First-principles data

| Compound | Symmetry | Functional | Electronic density of states N(EF) with SO coupling [per eV per atom] | Atomisation energy per atom including spin-orbit effects [eV/atom] |
|---|---|---|---|---|
| Hf2IrZn | P4/mmm | r2SCAN | 0.48 | 5.58 |
| CaIr2B2 | Fddd | r2SCAN | 0.15 | 6.21 |